Q: What does r²SCAN give for a Ga atom (bonded to 4 O; 2.47 Å from the defect) at interstitial H (charge -1; as a hydroxyl; nearest metals Ga at 2.5 Å, Ga at 2.5 Å, Zn at 2.6 Å, Zn at 3.0 Å and In at 3.3 Å) in glassy InGaZnO₄ (remark: not checked against measurements; a learned potential made the glass; it may ionize in a larger cell; metals trap two of the electrons, and in HSE06 such forms are almost never as stable as charge +1; includes a lasting rearrangement of the glass; without the cell's charged background, about 0.2 eV higher per unit of positive charge; with the core hole its sign may differ)?
A: The Ga 1s BE shift (initial state only) vs. mean Ga BE of the defect-free film is 0.14 eV and the initial-state Ga 1s core-level binding energy shift relative to the same atom in the defect-free structure is -0.01 eV.